DFT results

Crystal	Space group	Case	Method	Work function [eV]
Ni$_2$ZrGe$_2$	P4/nmm	(1 0 0)-oriented surface, d$_{slab}$ = 5.7 Å	TM	4.30
Ti$_4$Fe$_2$As$_3$	-	(010)-oriented film, ~11 Å slab cut parallel to {10-10} of the hexagonal parent structure, with Zr occupying the outermost Ti sites	optPBE-vdW	3.84